- monoclinic C₈H₇NO₂ [P2₁, monoclinic]: r2SCAN+D3(BJ) calculated band gap 2.71 eV
- Be8HfZr3 [Fmmm]: HISS calculated band gap 0.00 eV
- orthorhombic Ga₃PAs₂ [Immm, orthorhombic]: DFT (LDA) calculated band gap 0.00 eV
- CrTe2 [C2/m], spins up-up-down: DFT-HSE06 calculated band gap 0.00 eV
- rhombohedral C₅N₄ [R3c, rhombohedral], (112̄0) plane strained biaxially by +2%: HSE06+D3 calculated band gap 7.71 eV
- tetragonal Ba₃Al₂Se₆ [I4/mmm, tetragonal]: DFT-r2SCAN calculated band gap 0.00 eV
- monoclinic In₄Pd₆SnPb [C2/m, monoclinic], (100) plane strained biaxially by +1%: DFT-HSE06 calculated band gap 0.00 eV
- Rb4ZrTiBi4 [I222]: DD-RSH-CAM calculated band gap 0.70 eV
- rhombohedral Sc₂Ge₃S₃Te₃ [R3m, rhombohedral]: DFT-HSE06 calculated band gap 0.00 eV
- tetragonal ZrWGe [P4/nmm, tetragonal]: MS2 calculated band gap 0.00 eV
- Cd2Pb4Se3S3 [P1], on the lattice of Cd2Hg4Se3S3: DFT-HSE06 calculated band gap 1.79 eV
- orthorhombic Ni₃AgCuIn₃ [Pmm2, orthorhombic]: DFT (LDA) calculated band gap 0.00 eV
- Pb2SnZnS4 [Pm]: DFT-PBEsol calculated band gap 1.05 eV
- Mg2CdHgSeTe3 [Pm]: DFT-r2SCAN calculated band gap 1.40 eV
- orthorhombic Pb₃CdSe₄ [Amm2, orthorhombic], with the lattice vectors of Pb₃CdS₄: B1WC calculated band gap 0.51 eV
- monoclinic SrTi₃O₇ [P2₁/m, monoclinic], -2% [100] uniaxial strain: evGW0@r2SCAN calculated band gap 4.80 eV
- rhombohedral TaV₂MoO₆ [R3, rhombohedral], +1.6% biaxial (0001) strain at constant perpendicular cell length: PBEsol+U calculated band gap 0.00 eV
- rhombohedral InAl₃BN₅ [R3m, rhombohedral]: mBJ calculated band gap 1.86 eV
- C8H10N2O6 [P1]: M11 calculated band gap 9.77 eV
- AgCu2PSe4 [I-42m]: DFT-HSE06 calculated band gap 1.45 eV
- tetragonal Y₂PdCu₃Ga₄ [P4̄m2, tetragonal]: DFT-HSE06 calculated band gap 0.00 eV
- TlSe-type In₀.₅Ga₀.₅Se, at a pressure of 0.5 GPa: DFT-PBEsol calculated band gap 0.00 eV
- trigonal ScAgSe₂ [P3̄m1, trigonal]: mBEEF calculated band gap 1.24 eV
- C8H8O2Te2 [P-1], at 6 GPa: HSE06+D3(BJ) calculated band gap 0.00 eV